Computed values

K1 Na9 Tl3 in C2/m, no. 12
functional: r²SCAN
bare plasma frequency ω_pl: 3.56 eV
rms electron group velocity at E_F: 6.08 ×10⁵ m/s
ρ·λ: 25.5 ×10⁻¹⁶ Ω m²
lowest free-carrier plasma energy: 2.89 eV
plasma frequency along the direction where it is highest: 4.50 eV
product of bulk resistivity and mean free path (ρ_0λ) along the optimal axis: 17.6 ×10⁻¹⁶ Ω m²